- B2 HfCo (Pm-3m): r²SCAN+rVV10 principal plasma energy ratio ħω_p,mid/ħω_p,max 1, flat-surface absorptance averaged over the solar spectrum 51 %, visible light transmission (VLT) at 10 nm film thickness 29 %